Calculated properties

Task: estimate the r2SCAN ΔSCF on r2SCAN+rVV10 geometries result for a surface Ti atom (bonded to 5 N, and to N of the adsorbate; 0.1 Å below the adsorbate-free surface's top heavy atom; one of 2 alike) beside intact adsorbed SiH(NMe2)3 on clean TiN(100) surface (adsorbate coverage of 0.86 per nm²) (remark: its lab check passed, but had no case like this).
Answer: Ti 2p3/2 core-level shift with respect to the substrate line 0.02 eV, initial-state term of ΔEB(Ti 2p3/2) relative to the substrate line 0.07 eV and final-state relaxation term in BE(Ti 2p3/2) − BE(substrate Ti 2p3/2) -0.05 eV